Calculated properties

monoclinic GaPSe4 [C2/c] | r2SCAN+rVV10 shifted to the HSE06 gap | calculated offset of the absorption onset above the band gap: 0.49 eV | direct-transition absorption onset at α = 10 × 10⁴ cm⁻¹: 3.26 eV | direct-transition absorption coefficient α(589 nm): 0.00 per μm | ideal PCE at 0.5 μm absorber thickness (direct transitions only): 10.7 %
triclinic MnGa2Te3S [P1] | r2SCAN+rVV10 shifted to the HSE06 gap | calculated offset of the absorption onset above the band gap: 0.34 eV | direct-transition absorption onset at α = 10 × 10⁴ cm⁻¹: 2.65 eV | direct-transition absorption coefficient α(589 nm): 0.00 per μm | ideal PCE at 0.5 μm absorber thickness (direct transitions only): 12.0 %
monoclinic CeCrBO5 [C2/c] | r2SCAN+U shifted to the HSE06 gap | calculated offset of the absorption onset above the band gap: 0.03 eV | direct-transition absorption onset at α = 10 × 10⁴ cm⁻¹: 2.45 eV | direct-transition absorption coefficient α(589 nm): 2.5 per μm | ideal PCE at 0.5 μm absorber thickness (direct transitions only): 22.0 %
tetragonal CsRbGeI4 [I4mm] | r2SCAN+rVV10 shifted to the HSE06 gap | calculated offset of the absorption onset above the band gap: 0.00 eV | direct-transition absorption onset at α = 10 × 10⁴ cm⁻¹: 1.74 eV | direct-transition absorption coefficient α(589 nm): 15 per μm | ideal PCE at 0.5 μm absorber thickness (direct transitions only): 33.3 %
RbAg2Hg2F7 [Immm] | r2SCAN shifted to the HSE06 gap | calculated offset of the absorption onset above the band gap: 1.03 eV | direct-transition absorption onset at α = 10 × 10⁴ cm⁻¹: 4.61 eV | direct-transition absorption coefficient α(589 nm): 0.00 per μm | ideal PCE at 0.5 μm absorber thickness (direct transitions only): 6.3 %
monoclinic Sr2La2CoFeO8 [Pm] | r2SCAN+U shifted to the HSE06 gap | calculated offset of the absorption onset above the band gap: 0.00 eV | direct-transition absorption onset at α = 10 × 10⁴ cm⁻¹: 1.83 eV | direct-transition absorption coefficient α(589 nm): 13 per μm | ideal PCE at 0.5 μm absorber thickness (direct transitions only): 28.3 %
SrYAuTe3 [Cmcm] | r2SCAN+rVV10 shifted to the HSE06 gap | calculated offset of the absorption onset above the band gap: 0.52 eV | direct-transition absorption onset at α = 10 × 10⁴ cm⁻¹: 2.65 eV | direct-transition absorption coefficient α(589 nm): 4.7 per μm | ideal PCE at 0.5 μm absorber thickness (direct transitions only): 21.0 %
Rb2PbGeCl6 [P1] | r2SCAN shifted to the HSE06 gap + spin-orbit coupling | calculated offset of the absorption onset above the band gap: 0.29 eV | direct-transition absorption onset at α = 10 × 10⁴ cm⁻¹: 2.76 eV | direct-transition absorption coefficient α(589 nm): 2.0 per μm | ideal PCE at 0.5 μm absorber thickness (direct transitions only): 19.4 %
monoclinic Mo2O2(PO4)(P2O7) [C2/c] | r2SCAN+U shifted to the HSE06 gap | calculated offset of the absorption onset above the band gap: 0.01 eV | direct-transition absorption onset at α = 10 × 10⁴ cm⁻¹: 0.36 eV | direct-transition absorption coefficient α(589 nm): 0.51 per μm | ideal PCE at 0.5 μm absorber thickness (direct transitions only): 1.0 %
monoclinic TlHfS2Cl [P21/m] | r2SCAN+rVV10 shifted to the HSE06 gap | calculated offset of the absorption onset above the band gap: 0.45 eV | direct-transition absorption onset at α = 10 × 10⁴ cm⁻¹: 3.09 eV | direct-transition absorption coefficient α(589 nm): 0.00 per μm | ideal PCE at 0.5 μm absorber thickness (direct transitions only): 12.2 %
orthorhombic rhodium vanadate [Pnc2] | r2SCAN shifted to the HSE06 gap | calculated offset of the absorption onset above the band gap: 0.44 eV | direct-transition absorption onset at α = 10 × 10⁴ cm⁻¹: 1.90 eV | direct-transition absorption coefficient α(589 nm): 23 per μm | ideal PCE at 0.5 μm absorber thickness (direct transitions only): 19.2 %
rhombohedral Bi2GeS4 [R-3m] | r2SCAN+rVV10 shifted to the HSE06 gap | calculated offset of the absorption onset above the band gap: 0.44 eV | direct-transition absorption onset at α = 10 × 10⁴ cm⁻¹: 2.04 eV | direct-transition absorption coefficient α(589 nm): 18 per μm | ideal PCE at 0.5 μm absorber thickness (direct transitions only): 23.4 %
triclinic TlC3H2Se [P-1] | r2SCAN shifted to the HSE06 gap + spin-orbit coupling | calculated offset of the absorption onset above the band gap: 0.18 eV | direct-transition absorption onset at α = 10 × 10⁴ cm⁻¹: 2.39 eV | direct-transition absorption coefficient α(589 nm): 2.7 per μm | ideal PCE at 0.5 μm absorber thickness (direct transitions only): 21.4 %
monoclinic Rb3WI2F6 [C2/m] | r2SCAN+U shifted to the HSE06 gap | calculated offset of the absorption onset above the band gap: 2.57 eV | direct-transition absorption onset at α = 10 × 10⁴ cm⁻¹: 6.07 eV | direct-transition absorption coefficient α(589 nm): 0.00 per μm | ideal PCE at 0.5 μm absorber thickness (direct transitions only): 2.8 %
tetragonal strontium palladium sulfide (SrPd2S3) [P41212] | r2SCAN shifted to the HSE06 gap | calculated offset of the absorption onset above the band gap: 0.37 eV | direct-transition absorption onset at α = 10 × 10⁴ cm⁻¹: 2.46 eV | direct-transition absorption coefficient α(589 nm): 0.00 per μm | ideal PCE at 0.5 μm absorber thickness (direct transitions only): 13.9 %
tetragonal Cs2PoBr4Cl2 [I4/mmm] | r2SCAN shifted to the HSE06 gap + spin-orbit coupling | calculated offset of the absorption onset above the band gap: 0.24 eV | direct-transition absorption onset at α = 10 × 10⁴ cm⁻¹: 2.80 eV | direct-transition absorption coefficient α(589 nm): 0.00 per μm | ideal PCE at 0.5 μm absorber thickness (direct transitions only): 8.1 %